Relaxed structures from a DFT study of these cases:
- a Ga dangling bond (backed by two As and one O) with added SH near the interface of Al2O3 on cation-terminated In0.5Ga0.5As(001)
- a Ga dangling bond (backed by two As and one O) near the interface of Al2O3 on cation-terminated In0.5Ga0.5As(001)

They can include metastable forms and reference structures, such as a clean host or a free molecule. Learned potentials proposed many of the starting structures, and made any amorphous part.

A periodic cell (Al58As48Ga28H2In28O98S, charge +1, net moment 1 μB), relaxed in r2SCAN:
263
Lattice="11.849 0 0 0 11.7451 0 0.4268 0.5867 31.418" pbc="T T T"
In 0.469 0.13 0.014
In 6.61 5.67 -0.002
Ga 9.118 3.114 0.107
O 7.857 10.632 0.132
In 11.416 6.649 0.283
In 6.034 0.172 0.362
Ga 2.583 3.441 0.592
Ga 8.964 9.324 0.829
Ga 2.931 9.2 0.86
As 4.391 4.876 1.577
As 7.654 1.792 1.652
As 10.259 4.733 1.662
As 1.544 7.511 1.835
As 7.551 7.492 1.765
As 1.572 1.645 1.925
As 10.557 10.809 1.878
As 4.448 10.656 2.006
In 5.933 3.281 3.046
Ga 9.02 0.385 3.22
In 11.833 3.255 3.199
Ga 3.078 6.163 3.249
Ga 8.895 6.086 3.257
In 5.994 8.99 3.282
In 0.077 9.147 3.319
Ga 3.018 0.343 3.411
As 7.644 10.555 4.627
As 4.465 1.83 4.707
As 7.519 4.64 4.693
As 1.683 4.663 4.656
As 10.3 7.599 4.683
As 10.277 1.841 4.76
As 4.347 7.638 4.771
As 1.688 10.556 4.813
In 6.04 0.272 6.125
In 0.092 6.156 6.139
Ga 8.962 9.097 6.146
In 11.897 0.33 6.181
Ga 3.048 3.24 6.169
Ga 8.903 3.25 6.215
In 5.987 6.154 6.18
Ga 3.031 9.11 6.267
As 1.683 1.776 7.636
As 10.322 4.709 7.628
As 7.592 7.646 7.625
As 4.432 10.594 7.65
As 10.312 10.567 7.624
As 7.583 1.74 7.662
As 4.391 4.697 7.65
As 1.656 7.616 7.663
Ga 3.044 0.306 9.11
Ga 8.967 0.279 9.12
In 5.992 3.23 9.124
In 11.917 3.233 9.112
Ga 3.034 6.156 9.117
Ga 8.971 6.184 9.094
In 6 9.103 9.128
In 11.895 9.101 9.112
As 1.654 10.578 10.549
As 10.34 1.744 10.581
As 4.398 1.767 10.584
As 1.654 4.722 10.573
As 7.613 4.72 10.557
As 4.413 7.599 10.575
As 10.331 7.612 10.59
As 7.61 10.556 10.585
In 6.046 0.329 12.047
Ga 3.023 3.256 12.019
Ga 8.987 3.258 12.024
Ga 2.997 9.066 11.982
In 11.931 0.279 12.088
In 6.041 6.171 12.089
In 11.933 6.168 12.107
Ga 8.957 9.066 12.054
As 4.391 10.528 13.357
As 1.651 1.844 13.489
As 7.631 1.84 13.494
As 4.41 4.683 13.492
As 10.315 10.51 13.506
As 10.355 4.665 13.556
As 7.651 7.61 13.585
As 1.666 7.671 13.556
Ga 3.075 0.297 14.757
Ga 8.994 0.324 14.904
Ga 3.055 6.149 14.949
In 5.984 9.168 14.907
In 5.972 3.224 15.022
In 11.932 3.241 15.125
Ga 9.019 6.093 15.086
In 11.807 9.018 15.084
As 1.615 10.725 16.207
As 4.51 1.489 16.325
As 7.461 10.794 16.303
As 4.505 7.587 16.382
As 10.381 1.6 16.502
As 7.65 4.566 16.532
As 1.773 4.735 16.49
As 10.387 7.463 16.689
Ga 2.913 9.081 17.411
Ga 8.769 9.146 17.503
Ga 3.083 2.928 17.625
In 6.43 6.475 17.799
In 0.443 0.495 18.033
Ga 8.897 2.842 18.011
O 1.538 8.031 18.144
In 6.102 0.417 18.302
In 0.517 6.213 18.327
O 7.389 8.198 18.385
O 1.636 2.141 18.57
O 7.886 1.506 18.914
O 4.361 3.351 18.92
H 9.664 3.743 19.01
O 2.835 10.048 19.083
O 8.772 10.197 19.117
O 3.393 6.04 19.493
O 4.346 0.722 19.578
Al 1.378 9.013 19.587
O 5.754 10.282 19.669
O 0.761 4.633 19.756
Al 4.605 4.856 19.771
O 6.093 5.854 19.779
Al 7.249 9.326 19.767
O 11.523 9.345 19.822
O 11.704 11.769 19.959
Al 1.181 2.964 20.065
Al 10.226 10.657 20.13
Al 4.065 10.81 20.146
O 11.821 6.964 20.455
Al 4.409 2.263 20.564
Al 8.063 1.478 20.739
O 11.497 2.51 20.806
O 6.315 2.201 20.873
O 2.295 8.336 20.94
Al 3.135 6.832 20.982
O 9.623 0.496 21.111
O 2.637 2.943 21.072
Al 0.501 5.521 21.243
O 7.232 8.224 21.187
O 4.8 4.029 21.348
Al 11.04 8.347 21.327
Al 6.237 6.728 21.354
O 9.623 9.544 21.401
O 8.61 3.102 21.481
Al 11.464 0.861 21.647
O 3.23 10.626 21.797
Al 10.335 3.292 21.937
Al 6.748 3.691 21.884
O 7.389 11.921 21.891
O 2.165 5.675 21.977
O 4.589 6.952 21.97
O 4.346 1.205 22.147
O 11.008 4.912 22.225
O 6.976 5.439 22.33
O 1.294 0.93 22.379
Al 3.102 4.088 22.422
O 9.941 7.391 22.465
Al 8.535 8.552 22.486
O 0.371 9.055 22.511
Al 2.189 9.258 22.47
Al 6.03 1.092 22.578
Al 9.015 11.49 22.804
Al 2.92 12.118 22.81
O 10.898 11.439 23.033
O 11.053 2.307 23.232
O 6.566 2.698 23.333
Al 10.334 6.028 23.485
O 1.644 3.749 23.596
O 2.91 8.103 23.632
O 4.195 4.773 23.654
O 8.583 9.956 23.664
Al 1.099 2.055 23.796
Al 3.831 6.567 23.783
O 7.644 7.666 23.812
Al 11.837 10.215 23.818
O 8.869 1.171 23.94
Al 7.354 5.96 24.012
O 1.818 10.326 24.071
O 9.009 5.147 24.216
O 2.838 1.291 24.347
O 6.212 12.196 24.323
O 11.801 6.349 24.445
Al 7.357 1.777 24.589
Al 1.232 5.095 24.738
O 5.295 6.784 24.739
Al 10.356 1.664 24.887
Al 8.207 8.914 25.085
Al 2.433 8.979 25.103
O 12.133 1.446 25.23
Al 5.071 4.706 25.205
O 6.846 4.787 25.23
O 11.048 9.532 25.233
O 2.68 5.925 25.258
O 6.386 9.503 25.36
O 9.501 7.532 25.546
Al 8.578 4.125 25.701
Al 11.438 7.751 25.708
O 10.276 3.344 25.78
Al 6.104 11.192 25.773
Al 3.742 1.457 25.879
O 4.64 3.057 25.881
Al 5.419 8.135 25.892
O 7.854 2.51 26.067
O 1.276 8.298 26.218
O 3.756 8.735 26.224
O 1.086 4.283 26.318
O 9.784 12.223 26.251
O 4.59 11.736 26.453
O 8.619 9.67 26.684
Al 10.312 10.49 26.688
Al 0.785 1.036 26.84
O 4.581 5.35 26.905
Al 2.668 5.081 27.035
O 2.439 1.481 27.12
Al 11.463 3.65 27.09
Al 9.401 6.637 27.06
O 11.166 6.551 27.062
O 6.587 7.459 27.092
O 12.128 11.161 27.055
O 6.986 11.992 27.125
Al 8.481 1.234 27.338
O 8.756 5.02 27.253
Al 4.915 3.623 27.648
Al 2.623 8.075 27.6
O 11.581 2.054 27.863
O 1.948 6.428 27.991
Al 7.638 8.833 28.02
Al 5.619 6.308 28.133
O 4.976 1.997 28.238
O 3.192 3.787 28.23
O 10.835 9.439 28.207
Al 5.454 12.004 28.269
O 4.183 7.537 28.422
O 6.046 9.709 28.421
O 8.861 2.63 28.537
O 6.301 4.566 28.481
Al 12.136 6.196 28.46
O 8.875 7.45 28.469
Al 12.224 10.406 28.615
Al 8.058 4.186 28.71
O 11.8 4.479 28.698
O 1.969 9.504 28.699
Al 3.167 1.92 28.76
O 9.251 12.016 28.79
O 3.762 11.857 29.099
Al 10.545 1.422 29.201
Al 5.203 8.555 29.429
Al 9.994 8.473 29.453
O 8.428 9.489 29.521
O 6.202 7.1 29.748
O 11.445 7.177 29.69
O 11.739 11.76 29.712
Al 3.044 10.461 29.751
Al 8.092 11.156 29.792
O 6.544 12.017 29.764
O 1.75 2.098 29.897
Al 0.696 3.515 30.021
H 5.443 3.516 30.4
O 8.346 4.725 30.434
O 10.922 2.668 30.575
O 4.192 9.369 30.594
S 4.61 2.65 31.005
O 1.527 4.631 31.098
O 10.443 8.824 31.18
O 2.169 10.811 31.24

A periodic cell (Al58As48Ga28H2In28O98S, charge +2), relaxed in r2SCAN:
263
Lattice="11.849 0 0 0 11.7451 0 0.4268 0.5867 31.418" pbc="T T T"
In 0.473 0.132 0.001
Ga 9.124 3.11 0.096
O 7.857 10.632 0.13
In 11.424 6.645 0.273
In 6.036 0.174 0.356
Ga 2.579 3.443 0.583
Ga 8.968 9.324 0.817
Ga 2.935 9.2 0.855
As 7.659 1.79 1.649
As 4.39 4.878 1.567
As 10.262 4.734 1.656
As 1.549 7.509 1.831
As 7.556 7.488 1.757
As 1.576 1.643 1.92
As 10.558 10.811 1.872
As 4.45 10.658 2.004
In 5.932 3.28 3.034
Ga 9.021 0.384 3.218
In 11.834 3.255 3.189
Ga 3.077 6.158 3.247
Ga 8.898 6.085 3.252
In 5.998 8.986 3.269
In 0.078 9.146 3.308
Ga 3.018 0.342 3.409
As 7.643 10.551 4.62
As 4.465 1.833 4.7
As 7.52 4.636 4.685
As 1.682 4.659 4.652
As 10.3 7.602 4.676
As 10.28 1.843 4.754
As 4.349 7.639 4.762
As 1.69 10.55 4.808
In 6.041 0.272 6.119
In 0.09 6.155 6.134
Ga 8.962 9.098 6.147
In 11.898 0.329 6.174
Ga 3.048 3.24 6.171
Ga 8.903 3.251 6.215
In 5.989 6.153 6.174
Ga 3.033 9.107 6.268
As 1.683 1.771 7.631
As 4.393 4.7 7.645
As 10.322 4.711 7.624
As 7.592 7.642 7.619
As 4.432 10.595 7.644
As 10.313 10.57 7.62
As 7.584 1.737 7.656
As 1.656 7.612 7.659
Ga 3.044 0.305 9.117
Ga 8.968 0.28 9.126
In 5.993 3.231 9.123
In 11.918 3.233 9.109
Ga 3.035 6.156 9.124
Ga 8.97 6.185 9.1
In 6.001 9.103 9.126
In 11.895 9.1 9.11
As 1.652 10.575 10.546
As 10.342 1.749 10.577
As 4.399 1.771 10.58
As 1.654 4.72 10.571
As 7.612 4.718 10.555
As 4.413 7.604 10.572
As 10.333 7.614 10.587
As 7.611 10.553 10.583
Ga 3.025 3.258 12.028
Ga 8.99 3.261 12.031
Ga 2.995 9.066 11.99
In 6.047 0.331 12.051
In 11.931 0.281 12.092
In 6.042 6.175 12.093
In 11.934 6.169 12.113
Ga 8.958 9.068 12.063
As 4.391 10.531 13.354
As 1.65 1.846 13.489
As 7.631 1.841 13.491
As 4.411 4.688 13.492
As 10.317 10.513 13.507
As 10.355 4.669 13.557
As 7.654 7.609 13.584
As 1.666 7.67 13.557
Ga 3.077 0.299 14.768
Ga 8.995 0.329 14.916
In 5.983 9.17 14.911
In 5.978 3.232 15.028
Ga 3.057 6.151 14.963
In 11.931 3.243 15.133
Ga 9.023 6.098 15.102
In 11.808 9.02 15.094
As 1.613 10.73 16.207
As 4.516 1.496 16.321
As 7.454 10.8 16.3
As 4.507 7.593 16.384
As 10.383 1.603 16.505
As 7.652 4.571 16.538
As 1.773 4.733 16.491
As 10.392 7.469 16.694
Ga 2.915 9.088 17.418
Ga 8.768 9.154 17.512
Ga 3.085 2.925 17.638
In 6.431 6.481 17.811
In 0.445 0.493 18.046
Ga 8.899 2.843 18.024
O 1.536 8.04 18.141
In 6.103 0.422 18.326
In 0.542 6.214 18.352
O 7.388 8.206 18.387
O 1.635 2.142 18.572
O 7.89 1.505 18.916
O 4.364 3.355 18.919
H 9.667 3.753 19.012
O 2.834 10.055 19.082
O 8.769 10.207 19.115
O 3.381 6.039 19.492
O 4.34 0.727 19.573
Al 1.376 9.02 19.59
O 5.757 10.294 19.667
O 0.762 4.63 19.763
Al 4.599 4.859 19.776
O 6.085 5.858 19.78
Al 7.25 9.332 19.775
O 11.519 9.345 19.818
O 11.704 11.77 19.963
Al 1.179 2.96 20.074
Al 10.224 10.66 20.135
Al 4.062 10.816 20.151
O 11.824 6.962 20.452
Al 4.409 2.265 20.571
Al 8.063 1.478 20.746
O 11.492 2.509 20.804
O 6.314 2.2 20.869
O 2.295 8.338 20.936
Al 3.13 6.832 20.985
O 9.621 0.495 21.113
O 2.638 2.941 21.073
O 7.226 8.226 21.188
O 4.798 4.028 21.348
Al 0.498 5.519 21.252
Al 11.037 8.345 21.326
Al 6.234 6.729 21.36
O 9.617 9.539 21.394
O 8.607 3.102 21.48
Al 11.459 0.866 21.658
O 3.228 10.625 21.795
Al 10.332 3.293 21.939
Al 6.747 3.69 21.886
O 7.387 11.918 21.892
O 2.162 5.674 21.979
O 4.585 6.949 21.969
O 4.345 1.198 22.144
O 11.003 4.912 22.229
O 6.972 5.438 22.331
O 1.293 0.93 22.379
Al 3.098 4.087 22.427
O 9.941 7.39 22.462
Al 8.534 8.55 22.487
O 0.369 9.056 22.506
Al 2.187 9.256 22.47
Al 6.028 1.086 22.584
Al 9.012 11.49 22.81
Al 2.917 12.114 22.812
O 10.894 11.436 23.034
O 11.05 2.3 23.227
O 6.561 2.694 23.333
Al 10.329 6.031 23.49
O 1.64 3.749 23.596
O 2.909 8.101 23.631
O 4.194 4.769 23.656
O 8.584 9.954 23.663
Al 1.101 2.054 23.797
Al 3.83 6.564 23.787
O 7.642 7.665 23.81
Al 11.836 10.213 23.817
O 8.864 1.172 23.941
Al 7.346 5.961 24.015
O 1.818 10.325 24.067
O 9.004 5.147 24.216
O 2.837 1.29 24.347
O 6.209 12.194 24.327
O 11.8 6.35 24.444
Al 7.353 1.778 24.594
Al 1.23 5.096 24.738
O 5.299 6.78 24.736
Al 10.354 1.662 24.887
Al 8.208 8.913 25.085
Al 2.433 8.979 25.102
O 12.131 1.447 25.23
Al 5.071 4.698 25.205
O 6.844 4.78 25.23
O 11.048 9.53 25.231
O 2.68 5.925 25.257
O 6.387 9.502 25.36
O 9.501 7.531 25.542
Al 8.577 4.124 25.699
Al 11.439 7.752 25.706
O 10.275 3.343 25.777
Al 6.104 11.189 25.776
Al 3.741 1.454 25.877
O 4.641 3.051 25.885
Al 5.421 8.132 25.888
O 7.853 2.509 26.071
O 1.276 8.299 26.218
O 3.758 8.731 26.222
O 1.086 4.283 26.317
O 9.783 12.222 26.251
O 4.59 11.736 26.459
O 8.619 9.668 26.685
Al 10.311 10.489 26.686
Al 0.784 1.035 26.838
O 4.582 5.347 26.904
Al 2.669 5.079 27.034
O 2.438 1.479 27.119
Al 11.462 3.649 27.085
Al 9.4 6.635 27.056
O 11.165 6.551 27.059
O 6.587 7.457 27.092
O 12.127 11.16 27.053
O 6.985 11.991 27.128
Al 8.481 1.231 27.336
O 8.756 5.018 27.252
Al 2.624 8.073 27.597
Al 4.914 3.621 27.651
O 11.584 2.055 27.864
O 1.949 6.427 27.99
Al 7.639 8.829 28.02
Al 5.618 6.307 28.13
O 4.976 1.999 28.249
O 3.191 3.785 28.232
O 10.835 9.438 28.206
Al 5.452 12.003 28.269
O 4.184 7.536 28.422
O 6.05 9.71 28.424
O 8.867 2.627 28.541
O 6.301 4.564 28.486
Al 12.136 6.195 28.454
O 8.875 7.446 28.468
Al 12.225 10.404 28.61
Al 8.059 4.183 28.705
O 11.798 4.479 28.695
O 1.969 9.502 28.699
Al 3.165 1.919 28.755
O 9.25 12.012 28.789
O 3.76 11.859 29.104
Al 10.541 1.423 29.195
Al 9.996 8.47 29.449
Al 5.203 8.555 29.427
O 8.43 9.483 29.526
O 6.202 7.1 29.747
O 11.445 7.174 29.686
Al 3.043 10.459 29.749
O 11.738 11.759 29.709
Al 8.09 11.151 29.787
O 6.543 12.015 29.764
O 1.755 2.101 29.902
Al 0.696 3.516 30.014
H 5.446 3.527 30.393
O 8.35 4.722 30.432
O 10.925 2.666 30.575
O 4.193 9.369 30.594
S 4.623 2.661 31.015
O 1.519 4.632 31.1
O 10.45 8.821 31.179
O 2.169 10.808 31.242
In 7.047 6.254 31.402

A periodic cell (Al58As48Ga28H2In28O98S, charge -1, net moment 1 μB), relaxed in r2SCAN:
263
Lattice="11.849 0 0 0 11.7451 0 0.4268 0.5867 31.418" pbc="T T T"
In 0.45 0.11 0.051
Ga 9.165 3.107 0.099
O 7.885 10.664 0.144
In 11.373 6.69 0.331
In 6.056 0.225 0.401
Ga 2.643 3.441 0.581
Ga 2.933 9.197 0.892
Ga 8.932 9.326 0.904
As 7.695 1.832 1.695
As 10.246 4.747 1.682
As 4.278 5 1.658
As 7.47 7.549 1.772
As 1.596 1.66 1.898
As 1.508 7.545 1.88
As 10.542 10.827 1.907
As 4.456 10.671 2.014
In 5.925 3.391 2.995
In 11.859 3.279 3.189
Ga 8.846 6.164 3.237
Ga 9.027 0.426 3.256
Ga 2.981 6.163 3.343
In 6.015 9.04 3.334
Ga 3.03 0.373 3.406
In 0.068 9.193 3.357
As 4.471 1.889 4.69
As 7.513 4.687 4.699
As 10.28 7.636 4.705
As 7.634 10.621 4.688
As 10.301 1.881 4.779
As 1.612 4.682 4.754
As 4.319 7.681 4.791
As 1.695 10.603 4.836
In 6.017 0.341 6.139
In 11.899 0.363 6.199
Ga 3.043 3.257 6.178
Ga 8.897 3.286 6.205
In 5.966 6.19 6.175
In 11.885 6.197 6.187
Ga 8.946 9.134 6.159
Ga 3.029 9.145 6.281
As 7.576 7.672 7.644
As 10.309 10.595 7.646
As 1.682 1.802 7.668
As 7.579 1.785 7.682
As 4.385 4.722 7.666
As 10.287 4.734 7.67
As 1.643 7.652 7.687
As 4.424 10.635 7.672
Ga 3.037 0.33 9.121
Ga 8.958 0.309 9.113
In 5.987 3.264 9.131
In 11.906 3.26 9.115
Ga 3.023 6.181 9.11
Ga 8.941 6.21 9.107
In 5.99 9.134 9.125
In 11.888 9.13 9.124
As 4.395 1.792 10.6
As 10.331 1.765 10.595
As 1.648 4.746 10.585
As 7.598 4.745 10.591
As 4.404 7.622 10.584
As 10.318 7.635 10.604
As 1.649 10.601 10.574
As 7.605 10.581 10.595
In 6.04 0.347 12.04
Ga 3.015 3.275 12.011
Ga 8.979 3.274 12.022
Ga 2.992 9.082 11.977
Ga 8.946 9.087 12.046
In 11.919 0.298 12.086
In 6.024 6.197 12.091
In 11.922 6.188 12.098
As 4.388 10.54 13.364
As 1.647 1.857 13.497
As 7.627 1.851 13.505
As 4.4 4.697 13.502
As 10.304 10.524 13.517
As 10.352 4.678 13.564
As 7.644 7.626 13.596
As 1.659 7.684 13.564
Ga 3.067 0.306 14.745
Ga 8.988 0.335 14.9
Ga 3.044 6.159 14.94
In 5.978 9.176 14.901
In 5.961 3.232 15.007
In 11.93 3.253 15.112
Ga 9.009 6.099 15.072
In 11.799 9.026 15.072
As 1.611 10.728 16.208
As 4.505 1.492 16.322
As 7.467 10.79 16.311
As 4.498 7.593 16.383
As 10.376 1.614 16.503
As 7.641 4.568 16.531
As 1.773 4.739 16.494
As 10.382 7.461 16.688
Ga 2.902 9.08 17.403
Ga 8.766 9.136 17.496
Ga 3.081 2.93 17.61
In 6.417 6.472 17.788
In 0.431 0.501 18.016
Ga 8.889 2.856 18
O 1.539 8.019 18.151
In 6.103 0.414 18.266
In 0.494 6.209 18.306
O 7.389 8.184 18.388
O 1.643 2.132 18.571
O 7.887 1.505 18.908
O 4.358 3.342 18.925
H 9.647 3.75 19.017
O 2.831 10.037 19.089
O 8.772 10.178 19.125
O 3.404 6.033 19.505
O 4.355 0.706 19.574
Al 1.382 8.999 19.59
O 5.748 10.254 19.678
O 0.77 4.629 19.754
Al 4.612 4.846 19.772
O 6.099 5.842 19.782
Al 7.245 9.312 19.762
O 11.527 9.333 19.835
O 11.7 11.758 19.948
Al 1.187 2.96 20.057
Al 10.228 10.642 20.123
Al 4.07 10.794 20.136
Al 4.413 2.252 20.548
O 11.824 6.957 20.465
Al 8.066 1.466 20.724
O 11.501 2.5 20.792
O 6.32 2.194 20.868
O 2.299 8.323 20.947
Al 3.143 6.821 20.992
O 9.624 0.486 21.104
O 2.639 2.931 21.074
Al 0.511 5.513 21.239
O 7.237 8.211 21.189
Al 11.044 8.338 21.333
O 4.802 4.019 21.352
Al 6.24 6.715 21.355
O 9.627 9.542 21.413
O 8.613 3.09 21.477
Al 11.462 0.847 21.628
O 3.234 10.611 21.795
Al 10.34 3.282 21.923
Al 6.753 3.678 21.88
O 7.391 11.903 21.877
O 2.173 5.662 21.984
O 4.596 6.935 21.983
O 4.354 1.194 22.131
O 11.016 4.9 22.219
O 6.98 5.425 22.328
O 1.294 0.913 22.357
Al 3.112 4.074 22.424
O 9.941 7.379 22.464
Al 8.535 8.538 22.488
O 0.374 9.039 22.52
Al 2.191 9.245 22.476
Al 6.036 1.077 22.564
Al 9.02 11.462 22.788
Al 2.924 12.113 22.779
O 10.901 11.421 23.024
O 11.056 2.288 23.213
O 6.569 2.68 23.326
Al 10.341 6.015 23.481
O 1.644 3.732 23.592
O 2.912 8.087 23.636
O 4.2 4.744 23.674
O 8.578 9.938 23.666
Al 1.094 2.039 23.771
Al 3.83 6.546 23.801
O 7.644 7.647 23.812
Al 11.836 10.202 23.824
O 8.871 1.145 23.922
Al 7.364 5.94 24.01
O 1.816 10.311 24.075
O 9.017 5.122 24.193
O 2.848 1.286 24.312
O 6.21 12.179 24.314
O 11.803 6.33 24.446
Al 7.364 1.756 24.576
Al 1.231 5.075 24.739
O 5.29 6.769 24.756
Al 10.36 1.632 24.867
Al 8.203 8.893 25.09
Al 2.43 8.964 25.107
O 12.137 1.385 25.19
Al 5.087 4.683 25.223
O 6.859 4.766 25.221
O 11.047 9.509 25.232
O 2.676 5.911 25.256
O 6.377 9.491 25.354
O 9.508 7.508 25.542
Al 8.605 4.098 25.68
Al 11.444 7.731 25.717
Al 3.752 1.436 25.834
O 10.303 3.312 25.751
Al 6.108 11.18 25.773
O 4.682 3.011 25.906
Al 5.412 8.125 25.909
O 7.876 2.485 26.044
O 1.278 8.279 26.218
O 3.752 8.735 26.224
O 9.795 12.186 26.228
O 1.088 4.258 26.31
O 4.601 11.743 26.455
O 8.611 9.653 26.681
Al 10.31 10.457 26.7
Al 0.773 0.993 26.806
O 4.579 5.324 26.912
Al 2.664 5.064 27.043
O 12.132 11.12 27.05
O 2.433 1.44 27.056
Al 11.465 3.63 27.093
O 11.18 6.545 27.079
Al 9.415 6.624 27.068
O 6.6 7.45 27.081
O 6.986 11.982 27.123
O 8.809 4.992 27.215
Al 8.506 1.189 27.321
Al 2.626 8.058 27.612
Al 4.931 3.607 27.668
O 11.609 2.024 27.838
O 1.943 6.41 27.996
Al 7.626 8.82 28.03
Al 5.658 6.284 28.141
O 3.186 3.736 28.194
O 10.825 9.425 28.218
Al 5.466 11.936 28.301
O 4.964 1.987 28.35
O 6.366 4.532 28.397
O 4.191 7.519 28.403
O 6.009 9.704 28.409
O 8.939 2.577 28.458
Al 12.132 6.183 28.498
O 8.874 7.449 28.46
Al 12.223 10.384 28.626
Al 3.107 1.86 28.685
Al 8.124 4.129 28.665
O 11.823 4.452 28.695
O 1.967 9.48 28.703
O 9.269 11.976 28.78
O 3.745 11.825 29.077
Al 10.559 1.407 29.187
Al 5.204 8.519 29.447
Al 9.972 8.468 29.479
O 8.4 9.485 29.519
O 6.215 7.072 29.732
O 11.438 7.18 29.713
O 11.766 11.753 29.699
Al 3.039 10.433 29.771
Al 8.107 11.156 29.824
O 6.55 12.003 29.78
O 1.81 2.073 29.894
H 5.08 2.498 29.895
Al 0.737 3.484 30.023
O 8.553 4.648 30.298
O 10.979 2.622 30.563
O 4.186 9.343 30.601
O 1.59 4.604 31.055
S 5.111 3.037 31.17
O 10.412 8.85 31.195
O 2.168 10.799 31.248
In 7.039 6.067 31.412
